Calculated properties

| compound | system | theory | remark | core-level C 1s binding energy (from the vacuum level of the adsorbate-free surface, calibrated to one measured line) [eV] |
|---|---|---|---|---|
| hydroxylated α-cristobalite SiO2(101) (single silanols, 4.9 OH/nm²) | C atom (in C6H16HfN2; bonded to 2 H, N and C; one of 2 alike) of the adsorbed product of the step O-Hf(NEtMe)3* + H → O-Hf(NEtMe)2* + HNEtMe (earlier: Hf(NEtMe)4 binds at O-H and loses NEtMe as HNEtMe), areal coverage of 0.61 per square nanometer | PBEsol ΔSCF on r²SCAN+rVV10 geometries | its lab check passed, but had no case like this; the product may have lower forms | 290.88 |